At the harmonic transition-state theory on RPBE//rev-vdW-DF2 level, the dissociation of adsorbed CH$_{3}$C(CH)CHC(CH$_{3}$)CH$_{2}$O into adsorbed CH$_{3}$C(C)CHC(CH$_{3}$)CH$_{2}$O and H on Ru(10$\bar{1}$1) shows a log10 of the forward rate coefficient in s⁻¹ at 200 °C of 9.4, a log10 of the forward rate coefficient in s⁻¹ at 300 °C of 10.0, a log10 of the forward rate coefficient in s⁻¹ at 400 °C of 10.5 and a log10 of the reverse rate constant in s⁻¹ at 300 °C, per site at unit coverages of 5.4.
At the harmonic transition-state theory on RPBE//rev-vdW-DF2 level, MoI* → Mo* + I* on Si-terminated Mo$_{3}$Si(110) shows a log10 of the forward rate coefficient in s⁻¹ at 200 °C of 1.9, a log10 of the forward rate coefficient in s⁻¹ at 300 °C of 3.7, a log10 of the forward rate coefficient in s⁻¹ at 400 °C of 5.0 and a log10 of the reverse rate constant in s⁻¹ at 300 °C, per site at unit coverages of 11.3.